[GGA-PBEsol] As₂CsKZn₂(112̄0) surface (space group P3̄m1), slab thickness = 4.2 Å: surface energy = 0.40 J/m²